formula; symmetry; method; remark; average v_F [10⁵ m/s]
Ba2PtSi; Amm2, no. 38; DFT (PBEsol); doubtful; 3.161
Sc2RuNi; P4/mmm; DFT (PBEsol); doubtful; 3.862
Sc2IrPt; P4/mmm, no. 123; HISS; -; 9.056
SrLa2Ag; P4mm; HSE03; doubtful; 2.549
Ba2Ag; P-3m1; DFT (PBEsol); doubtful; 3.448
TiMoAl2; Imm2, no. 44; mBEEF; -; 2.744
Sc2ZrZn; P4/mmm; r2SCAN meta-GGA; doubtful; 2.422
CaPb; P4/mmm; r²SCAN+rVV10; doubtful; 10.04